crystal & case & method & remark & core-level Ga 2p binding-energy shift (relative to its element's mean in the defect-free film) [eV] \\
\hline
amorphous In-Ga oxide (In:Ga = 1:2) & Ga atom (with a share of the trapped electrons; neighbours O at 1.83, 1.90 and 1.96 Å; nearest metal Ga at 2.41 Å; 2.01 Å from the defect) at an O vacancy (charge 0; the missing O was bonded to 3 Ga; nearest metals Ga at 1.6 Å, Ga at 2.0 Å, Ga at 2.1 Å, In at 3.3 Å and Ga at 3.4 Å) & r2SCAN ΔSCF & not checked against measurements; a learned potential made the glass; includes a lasting rearrangement of the glass & -0.77 \\